Simulation summary

α-cristobalite SiO2(101) with 4.9 single silanols per nm², etch step (*O)2(*S)SiF + HF(g) + HF(g) → (*O)(*S)SiF2 + *OH + HF(g) (HF breaking the Si-O back bond, with a second HF as the proton's relay; S in place of one of the site's O neighbours), 1.63 nm² cell; r2SCAN+rVV10 (remark: not checked against measurements); total co-adsorption energy of the two molecules in the initial state, negative for binding: -1.36 eV; net reaction energy including product desorption, relative to the separated reactants: 0.09 eV; reaction energy ΔE = E(separated products) − E(separated reactants), best site found: -0.34 eV; energy of the adsorbed product state with respect to the separated reactants: -0.56 eV